Computed values

## r-BN (R3m), B_i (q = 0), supercell size: 50 atoms
DFT-HSE06 results
calculated HOMO-LUMO energy gap ΔEHL: 1.634 eV
net spin magnetisation per cell: 1 Bohr magnetons
max. atomic spin moment ms: 0.241 Bohr magnetons

## tetragonal PdTeI (P42/mmc)
DFT-r2SCAN results
formation energy per atom: -0.44 eV per atom

## monoclinic Cu2CdSiS3Se (Cm), As_S (site 1 of 2), 1 out of 12
DFT-PBEsol results
substitution energy: 1.72 eV

## AuSb2S2, Te substituting for Sb (5-fold site) in a sheet, 1 in 8
DFT-HSE06 results
remark: doubtful
calculated HOMO-LUMO energy gap ΔEHL: 0.000 eV

## monoclinic ordered In0.5Ga0.5S (C2/c)
DFT-r2SCAN results
transverse elastic wave velocity in the polycrystal: 1.591 km s⁻¹
θD^el: 181.3 K

## orthorhombic Re6Fe6Al3Ga (Fmm2)
PET-OMat-S (machine-learned potential) results
B0: 192 GPa

## Sc5Bi (Cmmm)
MACE-MPA-0 (machine-learned potential) results
remark: without LO-TO splitting
highest Γ-point phonon frequency: 203 1/cm

## tetragonal YFeGe(100) surface (I4/mmm), 4.0 Å thick layer
DFT-HSE06 results
net spin moment: 0.81 Bohr magnetons per atom

## Sr2TeSeV4O16 (C2/m)
DFT-HSE06 results
strong-absorption onset (α = 10 μm⁻¹): 3.078 eV
R(589 nm): 16.60 %
index of refraction at 589 nm: 2.375
optical constant k at λ = 589 nm: 0.000
index of refraction at 193 nm: 2.272
optical constant k at λ = 193 nm: 1.018

## monoclinic Pt4Cu3Al (C2/m), Au_Pt, 1 out of 16
optPBE-vdW results
remark: doubtful: it includes the strain energy of another functional's geometry
substitution energy: 0.40 eV

## monoclinic Ti7PtAg4 (C2/m)
EAM (force field) results
remark: doubtful: it relaxed to a cell whose proportions differ from the given one's by over 8%
GH: 29.60 GPa
VRH Young's modulus: 81.42 GPa
frequency of the highest optical mode at Γ in the computed cell: 274.9 1/cm
E_mix (ref. Pt2Ag and Ti2Ag, both Cmmm): 18.81 meV/atom
VRH Poisson's ratio: 0.375
longitudinal sound speed in the polycrystalline material: 4.415 km s⁻¹

## tetragonal WCoNi2(100) surface (I4/mmm), 7.0 Å thick layer
DFT-HSE06 results
remark: doubtful: the cells may be in different spin or electronic states, so their differences needn't come from the stated change
workfunction: 4.65 eV